ErHg2In [Fm-3m, #225] / DFT-LDA / B_0 83 GPa
CuCdGe3As5 [P1, #1] / r2SCAN+rVV10 / B_0 70 GPa
In3GeO6 [Ia-3] / r2SCAN meta-GGA / B_0 151 GPa
K3InSn [Cmc21, #36] / r2SCAN+rVV10 / B_0 11 GPa
Sc2Ge2Se5 [P-3m1] / r2SCAN+rVV10 / B_0 43 GPa
RhBi3 [Pnma, #62] / r2SCAN+rVV10 / B_0 50 GPa
Sc4B4CO [R3m, #160] / DFT (PBEsol) / B_0 186 GPa
SbSe2 [C2/m, #12] / r2SCAN+rVV10 / B_0 29 GPa
Au6SnGe3Si6P12 [R3m, #160] / r2SCAN meta-GGA / B_0 93 GPa
AgInSnSe4 [I-4, #82] / r2SCAN+rVV10 / B_0 35 GPa
hexagonal gallium(II) sulfide / r2SCAN+rVV10 / B_0 35 GPa; vs expt.: bulk modulus 37 GPa
MgPdBe4 [F-43m, #216] / r2SCAN meta-GGA / B_0 128 GPa
BaCu2SnTe4 [P3121, #152] / r2SCAN+rVV10 / B_0 36 GPa
ScMgRuAu [F-43m, #216] / DFT (PBEsol) / B_0 129 GPa
TiV9W2Si4 [P-4m2, #115] / r2SCAN meta-GGA / B_0 212 GPa
Sc2Cd2O [P4/nmm] / r2SCAN+rVV10 / B_0 80 GPa
LaGeAsO6 [P312, #149] / r2SCAN meta-GGA / B_0 167 GPa
Zr3Ti2Ir3 [P63/mcm, #193] / DFT (PBEsol) / B_0 183 GPa
Ti3Pt2AuO [Fd-3m] / DFT (PBEsol) / B_0 211 GPa
Li2HfAs2 [P-3m1] / r2SCAN+rVV10 / B_0 65 GPa
NbC6 [R-3m, #166] / r2SCAN meta-GGA / B_0 292 GPa
ScAg7As [P4/nmm, #129] / r2SCAN meta-GGA / B_0 98 GPa
SnGe4Se5 [Pnma, #62] / r2SCAN+rVV10 / B_0 30 GPa
In4SeS3 [Pm, #6] / r2SCAN+rVV10 / B_0 34 GPa
Cu2ZnSiTe3S [Cm, #8] / r2SCAN meta-GGA / B_0 62 GPa
K2Ge2O3 [I213, #199] / r2SCAN+rVV10 / B_0 38 GPa
Li5Cu3Ti3GeO12 [P-1] / r2SCAN+U / B_0 115 GPa
AlZr3N2 [P63/mmc, #194] / r2SCAN meta-GGA / B_0 177 GPa
Ag2ZnO2 [P21/c, #14] / r2SCAN meta-GGA / B_0 76 GPa
Ni2Ge3O8 [C2/m] / r2SCAN+U / B_0 169 GPa
Au2HgAsP [Cmc21, #36] / r2SCAN+rVV10 / B_0 74 GPa
Ti3SnN [Cmcm, #63] / r2SCAN meta-GGA / B_0 147 GPa